Formula; Symmetry; Case; lab value; Method; Remark; Result
trigonal AuCuSn2(10-10); P-3m1, trigonal; 14.9 Å film; -; WC; -; DOS near EF (about ±0.2 eV) 0.417 states/eV per atom
orthorhombic PtAgCuZn(1 1 0); Pmm2, orthorhombic; 6.7 Å film; -; optB88-vdW; -; DOS near EF (about ±0.2 eV) 0.425 states/eV per atom
radium (Ra); -; (110)-oriented film, about 11 Å thick, with Mo for the outermost Ra; -; DFT-LDA; -; "DOS near EF (about ±0.2 eV) 7.251 states/eV per atom; largest local spin magnetic moment μ_spin 0.000 μ_B"
vanadium carbide (VC); -; (001)-oriented film, about 8 Å thick; -; DFT (PBE); -; DOS near EF (about ±0.2 eV) 0.600 states/eV per atom
trigonal Ta2NbC3(10-10); P-3m1, trigonal; 10.9 Å film; -; BLYP; -; DOS near EF (about ±0.2 eV) 0.440 states/eV per atom
orthorhombic ordered Zr0.5Ti0.5Si2(0 1 0); Amm2, orthorhombic; 7.2 Å film; -; r2SCAN meta-GGA; -; DOS near EF (about ±0.2 eV) 0.596 states/eV per atom
orthorhombic iron diantimonide (FeSb2); Pnnm, orthorhombic; (0 1 0) surface, 12.9 Å film; -; r2SCAN meta-GGA; doubtful; DOS near EF (about ±0.2 eV) 0.241 states/eV per atom
BeCo; Pm-3m; (110) surface, 14.5 Å film; -; LDA (VWN); -; "DOS near EF (about ±0.2 eV) 1.019 states/eV per atom; spin polarization near EF -45.58 %; largest local spin magnetic moment μ_spin 0.791 μ_B"
orthorhombic ordered Zr0.5Ti0.5Ge; Amm2, orthorhombic; -; -; DFT (PBEsol); -; "DOS near EF (about ±0.2 eV) 0.465 states/eV per atom; ⟨vF⟩ 3.623 10⁵ m/s"
tetragonal manganese disilicide (MnSi2); I4/mcm, tetragonal; (1 0 1) surface, 3.6 Å film; -; r2SCAN meta-GGA; doubtful; DOS near EF (about ±0.2 eV) 0.725 states/eV per atom
titanium nitride (TiN); -; (110)-oriented film, about 9 Å thick, with Hf for the outermost Ti; -; DFT (PBE); -; DOS near EF (about ±0.2 eV) 0.562 states/eV per atom
monoclinic NbSnS2Se2; Cm, monoclinic; freestanding sheet, 1 layer; -; r2SCAN+rVV10; -; DOS near EF (about ±0.2 eV) 0.420 states/eV per atom
GdPt3; -; (111) film, about 9 Å thick; -; r2SCAN meta-GGA; -; "DOS near EF (about ±0.2 eV) 0.804 states/eV per atom; spin polarization near EF 4.07 %; largest local spin magnetic moment μ_spin 7.034 μ_B"
tetragonal TiWRu2(1 1 0); P4/mmm, tetragonal; 8.4 Å film; -; DFT (PBEsol); -; DOS near EF (about ±0.2 eV) 0.901 states/eV per atom
fluorite-type CoSi2; Fm-3m; (111) surface, 12.4 Å film; -; optB86b-vdW; -; DOS near EF (about ±0.2 eV) 0.533 states/eV per atom
manganese phosphide (MnP); -; (001)-oriented film, about 9 Å thick; -; DFT (PBE); doubtful: a missing or small moment may come from starting with too little spin, or none; DOS near EF (about ±0.2 eV) 1.352 states/eV per atom
rhombohedral VGe2Sb; R3m, rhombohedral; -; -; DFT-LDA; -; "DOS near EF (about ±0.2 eV) 0.758 states/eV per atom; ⟨vF⟩ 2.485 10⁵ m/s; arithmetic mean of the Voigt and Reuss shear moduli 29.60 GPa; modulus of elasticity (Hill average) 78.11 GPa; elastic constant C11 106.5 GPa; elastic constant C12 51.61 GPa"
PtAu5; C2/m; -; -; LDA (VWN); -; DOS near EF (about ±0.2 eV) 0.350 states/eV per atom
monoclinic TaW3Ag; Cm, monoclinic; -; -; DFT (PBE); -; DOS near EF (about ±0.2 eV) 0.652 states/eV per atom
rhombohedral GeSb2Se4(11-20); R-3m, rhombohedral; 5.8 Å film; -; r2SCAN meta-GGA; doubtful; DOS near EF (about ±0.2 eV) 0.448 states/eV per atom
ordered Hf0.5Ti0.5Si; -; (100)-oriented film, about 7 Å thick (on the ordered crystal's own axes), with Nb for the outermost Ti; -; DFT (PBEsol); -; DOS near EF (about ±0.2 eV) 0.670 states/eV per atom
tetragonal GdRuPdSi2; I-4m2, tetragonal; -; -; DFT (PBE); -; "DOS near EF (about ±0.2 eV) 0.499 states/eV per atom; spin polarization near EF -4.66 %; arithmetic mean of the Voigt and Reuss shear moduli 83.65 GPa; modulus of elasticity (Hill average) 209.9 GPa; elastic constant C11 234.0 GPa; elastic constant C12 107.9 GPa"
CoFe; Cmmm; -; Fe0.5Co0.5 (alloy): ordered moment = 2.9 μB (for Fe, neutron diffraction); DFT (PBE); -; "DOS near EF (about ±0.2 eV) 0.936 states/eV per atom; ⟨vF⟩ 3.662 10⁵ m/s; spin polarization near EF -64.59 %; largest local spin magnetic moment μ_spin 2.485 μ_B"
hexagonal CoAg(11-20); P-6m2, hexagonal; 9.3 Å film; -; optB86b-vdW; -; "DOS near EF (about ±0.2 eV) 1.217 states/eV per atom; spin polarization near EF -64.39 %; largest local spin magnetic moment μ_spin 1.735 μ_B"
MgAl2; -; (11-20)-oriented film, about 7 Å thick ({110} on the underlying cubic axes), with In for the outermost Al; -; DFT-LDA; doubtful; DOS near EF (about ±0.2 eV) 0.521 states/eV per atom
orthorhombic TiNbO4(1 0 0); Cmmm, orthorhombic; 13.2 Å film; -; vdW-DF; -; DOS near EF (about ±0.2 eV) 0.469 states/eV per atom
hexagonal Re3N(11-20); P-6m2, hexagonal; 4.2 Å film; -; DFT-LDA; -; DOS near EF (about ±0.2 eV) 1.114 states/eV per atom
orthorhombic Fe2CoNi(1 1 0); Pmmm, orthorhombic; 4.0 Å film; -; r2SCAN meta-GGA; -; "DOS near EF (about ±0.2 eV) 0.739 states/eV per atom; spin polarization near EF -65.12 %; largest local spin magnetic moment μ_spin 3.064 μ_B"
gold (Au); -; (3 1 1) surface, 3.7 Å film; -; r2SCAN+D4; -; DOS near EF (about ±0.2 eV) 0.355 states/eV per atom
tetragonal Co2ZrSi2(1 0 0); I4/mmm, tetragonal; 5.6 Å film; -; DFT-LDA; -; DOS near EF (about ±0.2 eV) 1.030 states/eV per atom
ReSTe; P63mc; sheet, 1 layer; -; PBE+D3(BJ); -; DOS near EF (about ±0.2 eV) 0.751 states/eV per atom
orthorhombic TiNbSi4; Amm2, orthorhombic; -; -; RPBE; -; DOS near EF (about ±0.2 eV) 0.410 states/eV per atom